First-principles data

We ran DFT (r2SCAN) on an In atom (bonded to 5 O; 3.64 Å from the defect) at interstitial H (charge -1; as H on metal; nearest metals Ga at 1.7 Å, In at 1.9 Å, Zn at 2.8 Å, Zn at 2.9 Å and Zn at 3.2 Å) in amorphous In-Ga-Zn-O (In:Ga:Zn = 1:1:2) (remark: not checked against measurements; a learned potential made the glass; usually not the lowest form at this charge; without the cell's charged background, about 0.2 eV higher per unit of positive charge; with the core hole its sign may differ) and found that its initial-state In 1s binding-energy shift (relative to its element's mean in the defect-free film) is 0.14 eV and its initial-state In 1s binding-energy shift (relative to the same atom without the defect) is -0.16 eV. When the second transition state in the aqueous cleavage of the Si-H bond of SiH(SiH3)2-H (a cluster model of silicon) by water (6 further explicit waters, in pure water, associative path; at this point: Si-H breaks and 2 H transfers) is calculated with B3LYP-D4/C-PCM, the Si-H distance (bond to the leaving group) is 1.841 Å and the magnitude of the imaginary frequency is 601 cm-1. We ran transition-state theory on r2SCAN+rVV10 with PBEsol's prefactor on Al/Al(111), single adatom at an A-type step with alternating Al and Ti edge atoms (remark: this method missed its lab check on barriers; probably depends on the cell's size; the slab's magnetism may be an artefact; the added element's arrangement is assumed) and found that its rate per path of descending the step by a hop (25 °C) is 230000 s⁻¹, its rate per path of descending the step by a hop (100 °C) is 7e+06 s⁻¹, its rate per path of descending the step by a hop (250 °C) is 3.3e+08 s⁻¹ and its rate per path of descending the step by a hop (400 °C) is 2.9e+09 s⁻¹. We ran CCSD(T)//ωB97X-D3(BJ) on the gas-phase dissociative electron attachment e⁻ + HfH(NMe2)2 → HfH(NMe2)⁻ + NMe2 (remark: not checked against measurements) and found that its thermochemical threshold energy at 0 K is 3.77 eV. When CH3CH(CH3)OH* → CH3CH(CH2)OH* + H* on Ru(0001) precovered with 5.9 CH3/nm² (1.02 nm² of surface per periodic cell) is calculated with harmonic transition-state theory on rev-vdW-DF2 (remark: this method missed its lab check on clean surfaces' barriers; any barrier to entering the layer is left out; may be too fast, as any rise to the separated fragments isn't counted), the log10 of the reaction probability per collision from the gas (300 °C, if the layer doesn't block it) is -6.8. We ran hybrid DFT (HSE06) on the Mg-C pair (Mg(Si)–C(i)) in 4H-silicon carbide (4H polytype, charge +1, spin 1/2, on the quasi-cubic site of Si, about Cs symmetry, nucleus: Si with 4 C at 1.87 to 1.95 Å, 3.04 Å from the atom with the most spin, mean of 2 alike) (remark: the isotropic part lacks core polarization) and found that its isotropic ²⁹Si hyperfine coupling a is -12.4 MHz and its axial ²⁹Si hyperfine coupling b (A∥ = a + 2b) is -2.22 MHz. We ran ωB97X-D3(BJ) on the gas-phase protolysis Pt(MeCp)(CH3)2Cl + HCl → Pt(MeCp)(CH3)Cl2 + CH4 and found that its transition-state entropy at 298 K and 1 bar (relative to the separated reactants, singlet path, step 1 of 2) is -152.7 J/(mol K) and its zero-point contribution to the transition-state enthalpy (relative to the separated reactants, singlet path, step 1 of 2) is 1.1 kJ/mol. We ran hybrid DFT (HSE06) on the P-Y pair (P(Ge)–Y(Ge)) in alpha-quartz germanium dioxide (charge +1, spin 1/2, about C1 symmetry, nucleus: O with 1 Ge at 1.81 Å and 1 Y at 2.48 Å, with the most spin) (remark: a lower, rearranged state exists) and found that its net p spin on the atom (in its PAW sphere) is 0.730 electrons. We ran ωB97M-V/SMD//B3LYP-D4 on the third transition state in the aqueous cleavage of the Si-N bond of Si(NH2)(OH)2-N(SiH3)2 (a cluster model of silicon nitride) by HF with H3PO4 (3 further explicit waters, etchant at 1 mol/L, its parts already together, associative path; at this point: Si-N breaks) and found that its Si-N Wiberg bond order (bond to the leaving group) is 0.20, its intrinsic atomic orbital charge on the central Si is 1.94 e and its intrinsic atomic orbital charge on the leaving N is -1.15 e. We ran rev-vdW-DF2 on H2O2* → OOH* + H* on Mo(110) precovered with 2.9 (CH3)3CN/nm² (1.75 nm² of surface per periodic cell) (remark: this method missed its lab check on clean surfaces' barriers; only an estimate, as no saddle converged; a reactant or product has no intact minimum; the clean surface's cell may differ in width; the clean surface's value is doubtful) and found that its energy of the transition state less that on the clean surface, both relative to the gas is -0.21 eV. We ran rev-vdW-DF2 on a supported Pd_4 cluster on a single layer of MoTe2 (lowest-energy geometry found, no chemical reaction with the support) (remark: the same calculation in r2SCAN+rVV10 missed its lab check; rests on an intact structure that is metastable against reacting with the surface) and found that its binding energy per atom against isolated adatoms (positive if bound) is 0.18 eV, its energy to detach one atom as an isolated adatom is 0.32 eV, its energy per atom relative to the bulk metal is 1.32 eV, its binding energy per atom against free atoms (positive if bound) is 2.70 eV and its energy to split into adsorbed clusters of 2 and 2 atoms is 0.99 eV. We ran HSE06 ΔSCF on r2SCAN+rVV10 geometries on a Cl atom (bonded to Si of the surface) of reacted SiMe3Cl (split into C3H9Si (on Si) and Cl (on Si)) on clean Si(111) 2×2, adatom/rest-atom reconstructed (surface concentration Γ = 0.65 nm⁻²) (remark: not checked against measurements; the real surface's full reconstruction is left out; other products may be lower) and found that its core-level Cl 2p3/2 binding-energy shift (relative to Cl bonded to Si in gaseous SiMe3Cl) is -1.58 eV.